Task: estimate the r2SCAN+rVV10 result for a free-standing (110) slab of monoclinic (P21/c) ZrO2 with 8 cation layers (bare 2×1 slab) (remark: not checked against measurements; the k-mesh can miss a band edge).
Answer: ionization energy averaged over both surfaces 6.04 eV, electron affinity averaged over both surfaces 1.85 eV and calculated E_g (counting any surface states) 4.19 eV

Q: What does one-shot HSE06 on r2SCAN+rVV10 orbitals and geometries give for a free-standing (111) slab of monoclinic (P21/c) Hf0.5Zr0.5O2 with 5 cation layers (alternately stacked hafnium and zirconium planes, uncoated) (remark: this method missed its lab check; the k-mesh can miss a band edge)?
A: The IP (bulk VBM, average of both sides) is 8.00 eV.

Task: estimate the one-shot HSE06 on r2SCAN+rVV10 orbitals and geometries result for a substrate-free HfO2 film 8 cation layers thick, cut parallel to the (101) plane of the tetragonal P42/nmc crystal (indices in the a, b, c = 3.6, 3.6, 5.2 Å setting, adsorbate-free) (remark: not checked against measurements; the k-mesh can miss a band edge).
Answer: ionization energy averaged over both surfaces 7.90 eV, electron affinity averaged over both surfaces 1.95 eV and calculated E_g (counting any surface states) 5.95 eV